| Formula | Case | Functional | Remark | Isotropic hyperfine coupling constant of ¹⁷⁷Hf [MHz] | ¹⁷⁷Hf anisotropic hyperfine parameter b (A∥ = a + 2b) [MHz] |
|---|---|---|---|---|---|
| baddeleyite-type hafnia | B replacing Hf (B<sub>Hf</sub>), charge 0, spin 1/2, about C1 symmetry, nucleus: Hf with 7 O at 2.02 to 2.35 Å, 2.11 Å from the atom with the most spin | HSE | the isotropic part lacks core polarization | -33.6 | 1.03 |